DFT results

Crystal & Case & Theory & Remark & d(Si–O) between the attacked and leaving atoms [Å] & Distance of the molecule's nitrogen atom from the attacked silicon atom [Å] & Separation between the incoming molecule's N and the transferred H [Å] & Distance between the leaving O and the transferred H [Å] \\
\hline
BSG (Si30B8O72, B:Si = 4:15) & reaction Si-O + NH3 → Si-NH2 + H-O of one molecule with one Si-O bond, at one 1.62 Å bond picked for a low transition state, with the attacked Si bonded to 4 O, and the leaving O to 1 B and 1 Si at an angle of 126° to the bond, at the transition state & r2SCAN+rVV10 & the glass is a bond-switching model; the highest of 2 saddles; a higher saddle may lie on the way & 3.36 & 1.71 & 1.53 & 1.04 \\